crystal, space group, system, method, result
MnPd8, I4/mmm, no spin, HSE12s, theoretical band gap 0.0 eV
B6As5Sb, Cm, +2% biaxial strain in the (001) plane, hybrid DFT (HSE06), volume 15 Å³/atom